crystal, symmetry, case, theory, remark, result
metallic rhodium, "Fm3̄m, no. 225", "Ag impurity on the (111) surface, unreconstructed, with the B step (close-packed, with a triangular microfacet), on the vicinal (332) surface with terraces 12.3 Å wide, one Ag per 8.0 Å of step, with Ag in place of a top-layer Rh atom at the step's foot", DFT (PBEsol), converged only to about 0.04 eV, work-function shift Δφ with respect to the clean surface 0.02 eV
"HfO₂(001) (monoclinic, clean surface)", -, "surface O atom (bonded to 2 Hf, and to Si of the adsorbate; level with the adsorbate-free surface's top heavy atom) beside reacted SiH3(NiPr2) (split into C6H16NSi (on Hf and O) and H (on Hf)), coverage 0.95 per nm²", HSE06 ΔSCF on r2SCAN+rVV10 geometries, "its lab check passed, but had no case like this; the surface is metastable, as it has a lower form; other products may be lower", BE(O 1s) relative to E_vac of the surface prior to adsorption (single-line experimental calibration) 537.13 eV; oxygen 1s core-electron binding energy shift (ΔCEBE) from the same level in the substrate 1.09 eV